Q: What does r²SCAN give for Mg replacing Ni at the (110) twin boundary in NiSi with the MnP structure (solute on the Ni site 2.7 Å away from the interface plane, boundary area of 0.68 nm² per solute atom) (remark: not checked against measurements)?
A: The segregation energy from a substitutional site in bulk NiSi (negative if bound) is -0.36 eV.